LAK on r²SCAN geometries gives an O atom (bonded to 1 In and 2 Ga at 1.84 to 2.15 Å) in low-density amorphous InGaZnO₄ (5.53 g/cm³) (non-defective cell, melt-quench realization 4) (remark: such values missed their lab check; a learned potential made the glass) a quadrupole coupling C_Q of ¹⁷O of 4.86 MHz.